When a surface Zr atom (bonded to 6 O, and to N of the adsorbate; 1.1 Å below the adsorbate-free surface's top heavy atom) beside intact adsorbed Hf(NMe2)4 on hydroxylated monoclinic ZrO2(-111), with 4.5 bridging OH per nm² (coverage 0.75 per nm²) is calculated with PBEsol ΔSCF on r2SCAN+rVV10 geometries (remark: its lab check passed, but had no case like this; a bond of the surface opens; less sure for a transition metal in a compound), the zirconium 3d5/2 core-electron binding energy shift (ΔCEBE) from the same level in the substrate is 0.21 eV.